DFT-r2SCAN gives a (110) film of Au8Sb (about 13 Å thick, with Cu for the outermost Au) a density of states within about 0.2 eV of the Fermi level of 0.338 states/eV per atom.
DFT-r2SCAN gives a (110)-oriented cubic RuCoCuAl surface in F-43m (4.1 Å film) a density of states within about 0.2 eV of the Fermi level of 0.640 states/eV per atom, a spin polarisation near the Fermi level of -31.22 % and a largest spin moment on one atom of 1.905 μB.
AM05 predicts that Ti2RhC in R-3m has a density of states within about 0.2 eV of the Fermi level of 0.662 states/eV per atom and a mean Fermi velocity of 3.244 10⁵ m/s.
optPBE-vdW predicts that the (110) surface of FeRhCoGa in F-43m (4.1 Å film) has a density of states within about 0.2 eV of the Fermi level of 0.868 states/eV per atom and a largest spin moment on one atom of 2.963 μB.
DFT (LDA) predicts that a sheet of Mn2SSe2 in R-3m (1 layer) has a density of states within about 0.2 eV of the Fermi level of 0.826 states/eV per atom, a spin polarisation near the Fermi level of 30.05 % and a largest spin moment on one atom of 3.045 μB.
HISS gives a (010)-oriented orthorhombic Pd4Au3 surface in Immm (9.9 Å film) a density of states within about 0.2 eV of the Fermi level of 0.402 states/eV per atom.
DFT-r2SCAN predicts that a (10-10)-oriented hexagonal La2RhAs2 surface in P63/mmc (11.0 Å film) has a density of states within about 0.2 eV of the Fermi level of 0.567 states/eV per atom.
DFT-PBEsol predicts that a (11-20) slab of BaLaAu4 (about 7 Å thick (on the ordered crystal's own axes)) (remark: doubtful) has a density of states within about 0.2 eV of the Fermi level of 0.519 states/eV per atom.
DFT-HSE06 gives a (010)-oriented orthorhombic W4Mo4Cr surface in Fmmm (18.7 Å film) a density of states within about 0.2 eV of the Fermi level of 0.438 states/eV per atom.
r²SCAN+SOC gives tetragonal Y2Sc2Ge2N in I4/mmm a density of states within about 0.2 eV of the Fermi level of 0.791 states/eV per atom.
DFT-PBEsol predicts that a (10-10)-oriented trigonal Rh2NiIn3 surface in P-3m1 (11.6 Å film) has a density of states within about 0.2 eV of the Fermi level of 0.556 states/eV per atom.
AM05 gives a (11-20)-oriented rhombohedral SrNiCu2 surface in R3m (4.1 Å film) a density of states within about 0.2 eV of the Fermi level of 0.540 states/eV per atom.
DFT-r2SCAN gives the (111) surface of Pd6Ag2B in Fm-3m (18.5 Å film) (remark: doubtful) a density of states within about 0.2 eV of the Fermi level of 0.430 states/eV per atom.
DFT-r2SCAN gives the (100) surface of SrAuZnSi2 in I-4m2 (8.5 Å film) a density of states within about 0.2 eV of the Fermi level of 0.337 states/eV per atom.
DFT-PBEsol gives the (101) surface of MgLa2Cu2 in P4/mbm (5.2 Å film) a density of states within about 0.2 eV of the Fermi level of 1.139 states/eV per atom.
r²SCAN+rVV10 gives orthorhombic MgY3Pd2CuAl2 in Amm2 a density of states within about 0.2 eV of the Fermi level of 0.577 states/eV per atom.
DFT-r2SCAN gives a (11-20)-oriented rhombohedral Y3Sc2 surface in R-3m (5.1 Å film) a density of states within about 0.2 eV of the Fermi level of 2.359 states/eV per atom.
DFT-PBEsol predicts that the (100) surface of ThCr2Si2-type ErFe2Ge2 in I4/mmm (3.9 Å film) (remark: doubtful) has a density of states within about 0.2 eV of the Fermi level of 1.747 states/eV per atom.
DFT-PBEsol predicts that the (110) surface of MgAu2Sn in Fm-3m (9.5 Å film) has a density of states within about 0.2 eV of the Fermi level of 0.349 states/eV per atom.
DFT-HSE06 gives the (100) surface of La4HfAs5 in I4 (4.7 Å film) a density of states within about 0.2 eV of the Fermi level of 0.512 states/eV per atom.
HISS gives the (010) surface of Pt3Pd2Ga in C2/m (8.4 Å film) a density of states within about 0.2 eV of the Fermi level of 0.578 states/eV per atom.
DFT (LDA) gives tetragonal TaPd2 in I4/mmm a density of states within about 0.2 eV of the Fermi level of 0.547 states/eV per atom and a mean Fermi velocity of 3.879 10⁵ m/s.
DFT-r2SCAN gives the (311) surface of Sr2Rh in Fm-3m (10.9 Å film) (remark: doubtful: the cells may differ in a second way, such as a distortion that only some of them made, so their differences needn't come from the stated change) a density of states within about 0.2 eV of the Fermi level of 0.631 states/eV per atom.
DFT-r2SCAN gives a (100)-oriented orthorhombic LaCoAl surface in Pbcm (11.1 Å film) a density of states within about 0.2 eV of the Fermi level of 0.728 states/eV per atom.